First-principles data

BiSb3Se3Te3 in Cm, monoclinic
functional: r2SCAN+D3(BJ)
calculated bandgap energy: 0.19 eV

Ta2O5 in Cmmm, orthorhombic
functional: HSE06@PBE
calculated bandgap energy: 3.97 eV
experiment: Ta2O5 (phase not stated): band gap = 3.9 eV